## 24R-silicon carbide
DFT-r2SCAN results
Kurtz–Perry effective second-harmonic generation coefficient dKP: 6.26 pm/V
maximum second-order NLO coefficient d for co-polarized fundamental and SH waves: 11.1 pm/V
Miller's delta: 0.036 pm/V

## CsI3Ni (P63/mmc), at 300 K
r2SCAN+U+rVV10 results
median free path of the heat carriers: 6.5 nm
median group velocity of heat-carrying phonons: 1.4 km/s
thermal-conductivity-weighted median phonon lifetime: 3.9 ps